First-principles data

Within r²SCAN+rVV10, amorphous Si0.73Ba0.21Y0.06O0.542N0.812 (remark: a learned potential made the glass) is found to have a harmonic specific heat at 500 K of 0.636 J g⁻¹ K⁻¹ and a harmonic specific heat at 600 K of 0.673 J g⁻¹ K⁻¹. Within r²SCAN+rVV10, amorphous Si85N15 (ρ = 2.255 g/cm³) (remark: a learned potential made the glass) is found to have a harmonic specific heat at 100 K of 0.280 J g⁻¹ K⁻¹, a harmonic specific heat at 150 K of 0.454 J g⁻¹ K⁻¹, a harmonic specific heat at 200 K of 0.582 J g⁻¹ K⁻¹, a harmonic specific heat at 250 K of 0.672 J g⁻¹ K⁻¹, a harmonic specific heat at 300 K of 0.736 J g⁻¹ K⁻¹ and a harmonic specific heat at 400 K of 0.817 J g⁻¹ K⁻¹.